CH3CH(CH3)OH adsorbed on Ru(0001) precovered with 1.9 (MeCp) per nm², 1.59 nm² cell by optB88-vdW//rev-vdW-DF2 (remark: the same calculation in rev-vdW-DF2 missed its lab check on clean surfaces; the clean surface's cell may differ in width) => adsorption energy difference from the bare surface (positive if weaker) 0.05 eV